DFT results

## MnBeSe2 (P-4m2)
HSE06 results
remark: doubtful: the cell and its end members may not have kept one structure
ΔE_mix vs. F-43m BeSe and F-43m MnSe: 63.14 meV/atom